DFT results

According to r2SCAN meta-GGA, CdBeSSe (P3m1) has a static dielectric constant of 8.6. According to HSE06 hybrid DFT, BaCa2Al (P4/mmm) has a density of states within about 0.2 eV of the Fermi level of 0.931 states/eV per atom, a mean Fermi velocity of 3.466 10⁵ m/s, a shear modulus (Hill average) of 12.57 GPa, a Young's modulus (Hill average) of 30.50 GPa, an elastic constant C11 of 36.13 GPa and an elastic constant C12 of 1.55 GPa. According to WC, Mg3Y2Hf (P4/mmm) has a density of states within about 0.2 eV of the Fermi level of 1.097 states/eV per atom. At the HISS level, TaNb2Pt3Al6 (Cmmm) shows a computed band gap of 0.00 eV. According to DSH, rock-salt strontium monoxide has a computed band gap of 6.42 eV. In experiments on it, the band gap is 5.8 eV. At the AM05 level, PdNi2Ga (P4/mmm) (+0.8% biaxial strain in the (110) plane) shows a magnetic moment of 0.18 μB/atom. At the evGW@r2SCAN level, InTaO4 (I41/a) shows a computed smallest direct gap of 4.693 eV. At the OFR2 level, W2RuPt (Pmmm) shows a volume of 14.9 Å³/atom. At the mBEEF level, MgMoTeO6 (P312) shows a formation energy of -1.90 eV/atom. At the DSH level, In3GaP3As (Cm) (+2.4% biaxial strain in the (001) plane, other dimensions held) shows a computed band gap of 0.87 eV. At the DFT (PBEsol) level, TaGaCo2 (I4/mmm) shows a magnetic moment of 0.48 μB/atom. At the M08-SO level, HfSnO4 (I-4m2) (-0.8% biaxial strain in the (110) plane) shows a computed smallest direct gap of 8.247 eV.